We ran Stillinger-Weber (force field) on CdHg2Zn2Se5 [R3m, #160] and found that its elastic constant C44 is 19.51 GPa, its Poisson's ratio (Hill average) is 0.316, its longitudinal speed of sound in a polycrystal is 3.672 km/s, its transverse speed of sound in a polycrystal is 1.904 km/s and its elastic Debye temperature is 214.9 K.
When Mg2CdZn2Te5 [I-4m2, #119] is calculated with PET-MAD-S 1.6 (machine-learned potential), the elastic constant C44 is 22.50 GPa, the Poisson's ratio (Hill average) is 0.314, the longitudinal speed of sound in a polycrystal is 3.592 km/s, the transverse speed of sound in a polycrystal is 1.871 km/s and the elastic Debye temperature is 196.7 K.
We ran PET-OMat-S (machine-learned potential) on Y2IrAuC [P4/mmm, #123] and found that its elastic constant C44 is 33.42 GPa, its Poisson's ratio (Hill average) is 0.297, its longitudinal speed of sound in a polycrystal is 4.385 km/s, its transverse speed of sound in a polycrystal is 2.355 km/s and its elastic Debye temperature is 291.2 K.
When ScCuSe2 [P-3m1] is calculated with MACE-MPA-0+D3(BJ) (machine-learned potential), the elastic constant C44 is 17.05 GPa, the Poisson's ratio (Hill average) is 0.383, the longitudinal speed of sound in a polycrystal is 4.384 km/s, the transverse speed of sound in a polycrystal is 1.912 km/s and the elastic Debye temperature is 241.9 K.
We ran rev-vdW-DF2 on LaYInCd [F-43m, #216] and found that its elastic constant C44 is 39.61 GPa, its Poisson's ratio (Hill average) is 0.303, its longitudinal speed of sound in a polycrystal is 3.633 km/s, its transverse speed of sound in a polycrystal is 1.933 km/s and its elastic Debye temperature is 210.6 K.
We ran PET-MAD-S 1.6 (machine-learned potential) on Sn4SSe2Te [R3m, #160] and found that its elastic constant C44 is 22.51 GPa, its Poisson's ratio (Hill average) is 0.270, its longitudinal speed of sound in a polycrystal is 2.927 km/s, its transverse speed of sound in a polycrystal is 1.644 km/s and its elastic Debye temperature is 178.4 K.
When NaBaSF [P4/nmm, #129] is calculated with PET-MAD-S 1.6 (machine-learned potential), the elastic constant C44 is 23.28 GPa, the Poisson's ratio (Hill average) is 0.268, the longitudinal speed of sound in a polycrystal is 4.336 km/s, the transverse speed of sound in a polycrystal is 2.441 km/s and the elastic Debye temperature is 285.9 K.
When MgTiZn6 [P4/mmm, #123] is calculated with PET-OMat-S (machine-learned potential), the elastic constant C44 is 49.10 GPa, the Poisson's ratio (Hill average) is 0.311, the longitudinal speed of sound in a polycrystal is 4.396 km/s, the transverse speed of sound in a polycrystal is 2.303 km/s and the elastic Debye temperature is 306.1 K.
When RbBaSb [P63/mmc, #194] is calculated with MACE-MPA-0 (machine-learned potential), the elastic constant C44 is 17.48 GPa, the Poisson's ratio (Hill average) is 0.242, the longitudinal speed of sound in a polycrystal is 3.124 km/s, the transverse speed of sound in a polycrystal is 1.823 km/s and the elastic Debye temperature is 175.0 K.
We ran PET-OMAD-S (machine-learned potential) on CdAlSbTe [R3m, #160] and found that its elastic constant C44 is 19.01 GPa, its Poisson's ratio (Hill average) is 0.291, its longitudinal speed of sound in a polycrystal is 3.757 km/s, its transverse speed of sound in a polycrystal is 2.039 km/s and its elastic Debye temperature is 214.7 K.
When Ti4AuC2S [P-6m2] is calculated with MACE-MPA-0 (machine-learned potential), the elastic constant C44 is 46.62 GPa, the Poisson's ratio (Hill average) is 0.295, the longitudinal speed of sound in a polycrystal is 5.726 km/s, the transverse speed of sound in a polycrystal is 3.085 km/s and the elastic Debye temperature is 432.6 K.
We ran PET-MAD-S 1.6 (machine-learned potential) on MgLaAg2Ga2 [P-3m1, #164] and found that its elastic constant C44 is 22.37 GPa, its Poisson's ratio (Hill average) is 0.330, its longitudinal speed of sound in a polycrystal is 3.934 km/s, its transverse speed of sound in a polycrystal is 1.982 km/s and its elastic Debye temperature is 239.8 K.